Simulation summary

Q: What does PBEsol on HSE06 geometries give for the manganese-phosphorus pair (Mn_Ga–P_N) in GaN (charge 0, spin 2, about C3v symmetry, nucleus: Ga with 3 N at 1.93 to 1.94 Å and 1 P at 2.24 Å, 3.74 Å from the atom with the most spin, mean of 3 alike) (remark: the isotropic part lacks core polarization)?
A: The ⁶⁹Ga isotropic hyperfine coupling is 15.1 MHz and the anisotropic part (A∥ − a_iso)/2 of the ⁶⁹Ga hyperfine interaction is 1.59 MHz.

Task: estimate the DD-PBE0 on HSE06 geometries result for a bromine-on-oxygen substitution in beta-Ga₂O₃ (charge +2, spin 1/2, on the O site with 3 Ga at a mean 1.91 Å, about C1 symmetry, nucleus: Ga with 5 O at 1.90 to 2.05 Å and 1 Br at 2.64 Å, 4.91 Å from the atom with the most spin) (remark: this charge is never the stable one; the isotropic part lacks core polarization).
Answer: ⁶⁹Ga isotropic hyperfine coupling -20.3 MHz and anisotropic part (A∥ − a_iso)/2 of the ⁶⁹Ga hyperfine interaction 3.44 MHz